deprotonation of [NiCl2(H2O)4] to [NiCl2(OH)(H2O)3]⁻ and H⁺ in aqueous solution by LC-ωPBE-D3(BJ)/SMD//B3LYP-D4 with no outer waters and a literature proton hydration energy (remark: the same calculation in ωB97M-V/SMD missed its lab check; the method's mean absolute error on like measurements is 4.1 log units) -> −log Ka at 25 °C 16.3
bare TiN(100) versus amorphous Si3N4 with 4.3 NH2 and 4.3 NH per nm², initial uptake of tricarbonyl(trimethylenemethane)ruthenium after the inhibitor hexanethiol (100 Pa; a layer with a one-molecule gap in each cell wherever it stays), precursor at 10 Pa by transition-state theory on optB88-vdW//r2SCAN+rVV10 (no better than guessing on published processes) (remark: r2SCAN+rVV10 missed its lab check on sticking probabilities; first steps on ideal surfaces, not a film's selectivity; one patch of a glass that a learned potential made; the limits are for a further step that takes 1 s or no time; the slab has a lower form; this approach missed its lab check on selectivity; uptake on Si3N4 is rough; uptake on TiN(100) is rough) -> lower limit of log10(uptake rate on TiN(100) / uptake rate on Si3N4) at 150 °C -27.6, lower limit of log10(uptake rate on TiN(100) / uptake rate on Si3N4) at 250 °C -22.6, upper estimate of the log10 relative uptake rate, TiN (100) versus Si3N4, at 150 °C -14.9, upper estimate of the log10 relative uptake rate, TiN (100) versus Si3N4, at 250 °C -11.0
single Cu adatom on Cu(111) with a 3:1 Cu:Zr mixed surface layer by r2SCAN+rVV10 (remark: this method missed its lab check on metal adatoms; the added element's arrangement is assumed) -> energy change on adsorbing an isolated atom on the surface (negative if bound) -3.653 eV
diamond cubic silicon (Fd-3m, cubic), Nb_i defect, charge +1, spin 1, about C3v symmetry, nucleus: Si with 4 Si at 2.33 to 2.46 Å and 1 Nb at 2.44 Å, 2.44 Å from the atom with the most spin by r2SCAN on HSE06 geometries (remark: sensitive to the k-mesh; rough, as it's sensitive to the k-mesh; the isotropic part lacks core polarization) -> isotropic HFCC of ²⁹Si 12.0 MHz, anisotropic part b of the silicon-29 hyperfine interaction (where A∥ = a + 2b) 0.10 MHz
initially bare rutile TiO2(110), after adsorbing 3.5 HBr per nm², removal of one surface atom as TiBr4(g), 1.15 nm² cell by rev-vdW-DF2//r2SCAN+rVV10 (remark: not checked against measurements; an upper bound; sensitive to the slab's thickness) -> energy required for removal at the least strongly held site found, any ligands being taken from the surface 4.17 eV
Ru(0001) (clean surface), Cl atom (bonded to Al) of intact adsorbed AlCl3, adsorbate coverage of 0.99 per nm² by RPBE ΔSCF on r2SCAN+rVV10 geometries (remark: its lab check passed, but had no case like this; at best metastable, as a reacted form is lower) -> BE(Cl 2p3/2) relative to the Fermi edge with single-line experimental calibration 198.27 eV
the gas-phase dissociative ionization e⁻ + Ru(acac) → Ru⁺ + acac + 2 e⁻, acac: acetylacetonato by ωB97M-V//ωB97X-D3(BJ) (remark: not checked against measurements; a ground state's spin is unsure; an atom's spin-orbit lowering may be too small) -> thermodynamic threshold (T = 0 K) 10.35 eV
an isolated pair of neutral C and Re atoms, lowest electronic state found, classical scattering by the repulsive part of the potential, Re striking C at rest, by laboratory energy by scalar-relativistic r2SCAN (remark: not checked against measurements) -> nuclear contribution to the stopping cross section at 1650 eV 484 eV Å², nuclear contribution to the stopping cross section at 4951 eV 892 eV Å², nuclear contribution to the stopping cross section at 16503 eV 1490 eV Å², nuclear contribution to the stopping cross section at 49509 eV 2100 eV Å²
gaseous WCp, name: (cyclopentadienyl)tungsten by ωB97M-V//ωB97X-D3(BJ) (remark: a ground state's spin is unsure; a structure keeps a stray imaginary mode) -> energy change of the anion on relaxation from the neutral geometry -0.01 eV
H2 on unpassivated, bare W(110), 0.88 intact molecules per nm² by rev-vdW-DF2 (remark: partly dissociated, with a bond stretched by over 18%; at best metastable, as a reacted form is lower in r2SCAN+rVV10) -> shortest bond length between an H atom of the adsorbate and an W atom of the surface 1.90 Å
wurtzite AlN with La on 25% of the cation sites, stress-free, one quasi-random Al36La12N48 cell, uniform polarization reversal through the layered hexagonal structure by DFT-r2SCAN (remark: not checked against measurements) -> ferroelectric switching barrier 319.7 meV per formula unit, end-point energy difference of the switching path (final minus initial) at fixed dopant arrangement 17.5 meV per formula unit, ½ΔP on switching, c-axis component 115.2 μC/cm2
low-density amorphous InGaZnO4 (4.75 g/cm³), In atom (bonded to 5 O; 2.72 Å from the defect) at interstitial H (charge +1; as a hydroxyl; nearest metals In at 2.7 Å, In at 2.8 Å, Zn at 2.9 Å, In at 3.2 Å and In at 3.6 Å) by LAK on r2SCAN geometries (remark: such values missed their lab check, which had only other elements; a learned potential made the glass; includes a lasting rearrangement of the glass; the sign means little, as η is near 1) -> nuclear quadrupole interaction constant C_Q(¹¹⁵In) 209 MHz
ZnMe2 adsorbed on hydroxylated α-Al2O3(0001), with 15.3 bridging OH per nm², 0.73 intact molecules per nm² by HSE06-D3//r2SCAN+rVV10 (remark: not checked against measurements) -> ΔE_ads (negative means binding) -0.84 eV
NiAl(110) slab, initially bare, with N surface coverage of 4.3 atoms per square nanometre, lateral cell area of 0.92 nm² by r2SCAN+rVV10 (remark: a rebuilt layer, which a real surface needn't reach; from a provisional projection) -> back-bond strength as mean ICOHP before modification, Al–Ni bonds that stay intact at surface Al bonding to 1 added N -1.36 eV, avg. ICOHP (Al–Ni back bonds, intact), after modification, surface Al bound to 1 added N -1.27 eV
an isolated pair of neutral V and Ga atoms, lowest electronic state found, spin-unrestricted by scalar-relativistic r2SCAN -> number of spin-up minus spin-down electrons with the atoms 2 Å apart 6, number of spin-up minus spin-down electrons with the atoms 2.2 Å apart 6
reaction Ta(O)H2(g) + e⁻ → TaH2⁺(g) + O(g) + 2e⁻ by PBE0-D3(BJ)//ωB97X-D3(BJ) (remark: not checked against measurements) -> thermodynamic threshold (T = 0 K) 15.75 eV
Rh(111) (clean surface), surface Rh atom (bonded to 9 Rh, and to F of the adsorbate; level with the adsorbate-free surface's top heavy atom; one of 8 alike) beside reacted NF3 (split into N (on Rh) and 3 × F (on Rh)), adsorbate coverage of 1.01 per nm² by PBEsol ΔSCF on r2SCAN+rVV10 geometries (remark: its lab check passed, but had no case like this; other products may be lower) -> BE(Rh 3d5/2) relative to the Fermi edge with single-line experimental calibration 306.86 eV, EB(Rh 3d5/2) − EB(substrate Rh 3d5/2) -0.36 eV
SiO2(101) in the α-cristobalite phase functionalized with Si-H groups at 4.9 nm⁻², reaction Si-H* + aniline → Si-NHPh* + H2, 1.63 nm² supercell, gas pressure 10 Pa by transition-state theory on HSE06-D3(BJ)//r2SCAN+rVV10 (remark: r2SCAN+rVV10 missed its lab check on sticking probabilities) -> Arrhenius activation energy Ea with the adsorbed state as initial state, T = 250 °C 1.81 eV, common logarithm of the forward reaction rate coefficient (per second, from the adsorbed state) at 250 °C -5.5, decadic logarithm of the reverse reaction rate constant, k in s⁻¹, at 250 °C -12.0, log10 of the probability of reaction per gas-surface collision at 250 °C -17.8
an isolated pair of neutral Cl and Ge atoms, lowest electronic state found, relative to the separate atoms by scalar-relativistic PBE0 (remark: not checked against measurements) -> two-body interaction energy at 0.5 Å separation 1067.9 eV, two-body interaction energy at 0.6 Å separation 582.0 eV, two-body interaction energy at 0.7 Å separation 334.0 eV, two-body interaction energy at 0.8 Å separation 205.4 eV, two-body interaction energy at 0.9 Å separation 132.7 eV, two-body interaction energy at 1 Å separation 87.33 eV
a 4-layer stack of MoS2 in AbA BcB CaC AcA stacking, sites lettered from the bottom, anions in capitals by HSE06-D3(BJ) on r2SCAN+rVV10 geometries (remark: not checked against measurements) -> electrostatic potential step Δφ across the slab (vacuum above minus below) -102.6 mV, vertical 2D polarization (up is positive) -0.908 pC/m
amorphous InGaZnO_x (In/Ga/Zn molar ratio 3/1/2), In atom (bonded to 6 O; 3.44 Å from the defect) at an O vacancy holding one H (charge +1; as H on metal; the missing O was bonded to 3 In and 1 Zn; nearest metals Zn at 1.7 Å, In at 2.2 Å, In at 2.5 Å, In at 2.6 Å and In at 3.4 Å) by DFT-r2SCAN (remark: such values missed their lab check, which had only other elements; a learned potential made the glass; includes a lasting rearrangement of the glass) -> nuclear quadrupole interaction constant C_Q(¹¹⁵In) 146 MHz, quadrupolar asymmetry parameter ηQ 0.62
free pair of neutral barium atoms, unrestricted formalism, lowest electronic state obtained by scalar-relativistic LDA (remark: unlike r2SCAN's) -> number of spin-up minus spin-down electrons with the atoms 0.35 Å apart 2, number of spin-up minus spin-down electrons with the atoms 0.4 Å apart 0.00, number of spin-up minus spin-down electrons with the atoms 0.45 Å apart 0.00, number of spin-up minus spin-down electrons with the atoms 0.7 Å apart 2, number of spin-up minus spin-down electrons with the atoms 0.8 Å apart 2, number of spin-up minus spin-down electrons with the atoms 1.3 Å apart 2
dissociation of adsorbed B2 into 2 adsorbed B atoms on Mo(110) by rev-vdW-DF2 (remark: this method missed its lab check; the saddle has no imaginary mode on a rigid slab) -> ETS − EIS, with the adsorbed reactant as initial state 0.51 eV
gaseous CuCl(vtms), vtms: vinyltrimethylsilane by PBE0-D3(BJ) -> dipole moment 5.94 D, energy of the highest-lying occupied molecular orbital -7.28 eV, calculated ε_LUMO − ε_HOMO 5.40 eV, ZPE correction to the electronic energy 410.1 kJ mol⁻¹, standard entropy S° at 298 K 477 J/(mol K), wavenumber of the strongest IR-active mode in the harmonic approximation 869 cm^-1